Simulation summary

Hf4Ru5Y in P4/mmm | HSE06 (remark: doubtful: it includes the strain energy of another functional's geometry) | heat of formation: -0.92 eV atom⁻¹
Ca2O6PbZr in R3, neutral Pb_Ca (site 1 of 2), 40-site supercell, all Δμ = 0 relative to the elemental phases | r2SCAN | E_form: 4.65 eV
ordered PdNiGe0.5Si0.5 in P4mm, neutral Ge_Pd (next to 4 Ge, 4 Ni, 4 Pd and 1 Si), 24-atom supercell | PBEsol | DOS within ~0.4 eV of E_F: 0.355 states/eV per atom
ordered Sn3SbTe0.5Se1.5 in P-1, Cl_Se (site 2 of 2), substituted fraction x = 1/9 | OFR2 (remark: doubtful: the cells may differ in a second way, such as a distortion that only some of them made, so their differences needn't come from the stated change) | DOS within ~0.4 eV of E_F: 0.373 states/eV per atom
Pt3S3Se7Sn2 in P3m1, neutral V_Pt (site 1 of 3), 45-atom supercell | r2SCAN+rVV10 | average displacement of first-nearest-neighbor atoms away from the defect site: 0.137 Å | maximum change in position of a host atom: 0.365 Å
Cu2FePt3(0 1 0) surface in Cmmm, 17.5 Å slab | PBEsol | γ_surf: 2.26 J m⁻²
Au2PdSb2Sn2(0 1 0) surface in C2/m, 10.6 Å slab | r2SCAN | workfunction: 4.57 eV
AlSr(11-20) surface in R-3m, 4.5 Å slab | LDA (remark: doubtful: it includes the strain energy of another functional's geometry) | γ_surf: 0.71 J m⁻²
LuBiO3 in Pnma, (100) surface, 9.1 Å film | PBEsol | E_vac − E_VBM: 5.52 eV
Nb6WZn in I4/mmm, Cu_Zn, substituted fraction x = 1/4 | rev-vdW-DF2 (remark: doubtful: it includes the strain energy of another functional's geometry) | substitutional energy: 0.24 eV
Al2In5P7 in P1, Si_Al (site 1 of 2), substituted fraction x = 1/4 | HSE06 | computed maximum gap around the Fermi energy: 1.693 eV | computed energy of the lowest unoccupied state relative to the highest occupied state: 0.000 eV
AsAuSn in P3m1 | r2SCAN | DOS within ~0.4 eV of E_F: 0.462 states/eV per atom